According to DD-PBE0 on HSE06 geometries, an Al-on-B substitution in h-boron nitride (space group P6<sub>3</sub>/mmc) (at the measured lattice, charge -1, spin 1/2, about Cs symmetry, nucleus: N with 2 B at 1.41 Å and 1 Al at 1.79 Å, 3.34 Å from the atom with the most spin) (remark: this charge is never the stable one) has an isotropic part of the nitrogen-14 hyperfine tensor of 12.0 MHz, a dipolar hyperfine coupling T of ¹⁴N (A∥ = A<sub>iso</sub> + 2T) of 2.62 MHz, a ¹⁴N nuclear quadrupole coupling constant of -2.46 MHz and a site spin magnetisation (Voronoi-cell integration) of 0.050 electrons. At the r2SCAN on HSE06 geometries level, the complex formed by a H interstitial defect and a La-on-Hf substitution in HZO (HfZrO<sub>4</sub>) (space group Pc) (polar orthorhombic phase, Hf and Zr in alternate (001) planes, charge +1, spin 1/2, about C1 symmetry, nucleus: O with 1 O at 2.07 Å, 2 Hf at 2.20 to 2.25 Å and 2 Zr at 2.20 to 2.35 Å, 2.07 Å from the atom with the most spin) (remark: a lower, rearranged state exists) shows a ¹⁷O NQCC of -5.94 MHz and a site spin magnetisation (Voronoi-cell integration) of 0.387 electrons. According to r2SCAN + transition-state theory with a kT/h prefactor, an O vacancy near the interface of orthorhombic Hf<sub>0.5</sub>Zr<sub>0.5</sub>O<sub>2</sub>(100) on amorphous Al<sub>2</sub>O<sub>3</sub> (5.9 Å into the orthorhombic Hf0.5Zr0.5O2 from interface 1, total charge +1, reaction: H in the O vacancy → the vacancy + H on a nearby anion) (remark: one path at one site in one model; not checked against measurements) has a lg(k<sub>f</sub>/s⁻¹), ZPE-corrected, at 125 °C of -24.8 and a lg(k<sub>f</sub>/s⁻¹), ZPE-corrected, at 400 °C of -9.2. According to LAK on r2SCAN geometries, an In atom (bonded to 4 O; to 5 O without the defect; 2.60 Å from the defect) at an O vacancy (charge +2; the missing O was bonded to 2 In, 1 Ga and 1 Zn; nearest metals Zn at 2.0 Å, Ga at 2.5 Å, In at 2.6 Å, In at 2.7 Å and Ga at 2.8 Å) in amorphous phase of In-Ga-Zn-O with 2:1:2 cation stoichiometry (remark: such values missed their lab check, which had only other elements; a learned potential made the glass) has a ¹¹⁵In nuclear quadrupole coupling constant (C_Q) of 211 MHz. According to HSE06 hybrid DFT, the complex formed by a Zr-on-Al substitution and a Mg-on-Al substitution in alpha-alumina (space group R-3c) (charge -1, spin 1/2, about C1 symmetry, nucleus: Al with 6 O at 1.84 to 2.01 Å, 3.52 Å from the atom with the most spin) (remark: the isotropic part lacks core polarization) has an isotropic ²⁷Al HFCC of 24.0 MHz and a b(²⁷Al) = (A<sub>∥</sub> − A<sub>iso</sub>)/2 of 1.34 MHz. According to r2SCAN+rVV10, the band of the symmetric Mo-O stretch of O bonded to three Mo (8 modes per cell) on θ_O = 0.5 ML on Mo(110), threefold hollow sites, (2×1) (supercell cross-section 1.1 nm²) (remark: such values missed their lab check in r2SCAN+rVV10) has a lower end of the band's harmonic frequency range of 543 cm^-1 and a harmonic frequency ω of the band's highest-frequency mode of 600 cm^-1. According to rev-vdW-DF2, SiMe3Cl adsorbed on bare WC(0001), ending in W (molecular adsorption, coverage 1.14 nm⁻²) (remark: the same calculation in r2SCAN+rVV10 missed its lab check; at best metastable, as a reacted form is lower in r2SCAN+rVV10) has an E<sub>ads</sub> (negative for stable adsorption) of -0.68 eV. According to r2SCAN molecular dynamics, the recoil ejection of HfCl from the surface of aminated monoclinic HfO2(001), with 3.8 bridging NH2 and 3.8 bridging OH per nm², then modified (NH2 replaced by Cl: 3.8 per nm²) (outward-normal kick to the whole HfCl group incl. shared ligands, 5 Hf-O and 1 Cl-Hf bonds to the surface, Hf 2.26 Å below the highest atom, 1.06 nm² cell, 0 K, one trajectory, 14.53 eV recoil, departing fragment = kicked atoms plus ligands that stayed on them, minus any that broke away) (remark: may be off, as the trajectory didn't conserve energy well) has an E<sub>⊥</sub> of the departing fragment at 173.23 fs of 1.15 eV, an E<sub>⊥</sub> of the departing fragment at 228.42 fs of 0.87 eV, an E<sub>⊥</sub> of the departing fragment at 277.06 fs of 1.32 eV and an E<sub>⊥</sub> of the departing fragment at 323.53 fs of 1.33 eV.